Calculated properties

RuO4 adsorbed on a full inhibitor layer of butyltrihydroxysilane (bound by Si(nBu)(OH)3 → SiC4H11O3* + H*; 2.8 per nm²), less one molecule per cell, on methyl-functionalized amorphous SiO2 (model of SiOCH) with 2.8 Si-CH3/nm² and 1.4 OH/nm² (surface cell area 1.45 nm², p = 10 Pa) was studied in transition-state theory on rev-vdW-DF2//r2SCAN+rVV10 (remark: not checked against measurements; one patch of a glass that a learned potential made; the slab may have a lower form; with estimated vibrations), where its log10 of the fractional coverage of physisorbed or chemisorbed intact molecules in equilibrium with the gas at 250 °C, not counting reactions equals -6.2.

(dimethylamino)dimethyl(octyl)silane adsorbed on amorphous Si3N4 film surface with NH2 and NH site densities of 4.3 and 4.3 nm⁻², respectively (surface cell area 2.33 nm², p = 10 Pa) was studied in transition-state theory on ωB97M-V//r2SCAN+rVV10 (remark: not checked against measurements; one patch of a glass that a learned potential made; the slab has a lower form), where its log10 of the fractional coverage of physisorbed or chemisorbed intact molecules in equilibrium with the gas at 250 °C, not counting reactions equals -5.2.

Within transition-state theory on rev-vdW-DF2//r2SCAN+rVV10, bis(cyclopentadienyl)ruthenium adsorbed on amorphous WO3 with 4.1 OH/nm² (model of the native oxide on W) (surface cell area 1.46 nm², p = 10 Pa) (remark: not checked against measurements; one patch of a glass that a learned potential made) is found to have a log10 of the fractional coverage of physisorbed or chemisorbed intact molecules in equilibrium with the gas at 250 °C, not counting reactions of -5.6.

HfCl4 adsorbed on a full inhibitor layer of butyl(dimethylamino)dimethylsilane (bound by SiMe2(nBu)(NMe2) → SiC8H20N* + ½ H2; 1.3 per nm²) on bare Cu(111) (1.48 nm² cell, gas at 10 Pa) was studied in transition-state theory on rev-vdW-DF2//r2SCAN+rVV10 (remark: not checked against measurements; it binds more strongly between the inhibitors; rates may be too high at low temperature; with estimated vibrations), where its log10 of the fractional coverage of physisorbed or chemisorbed intact molecules in equilibrium with the gas at 250 °C, not counting reactions equals -8.6.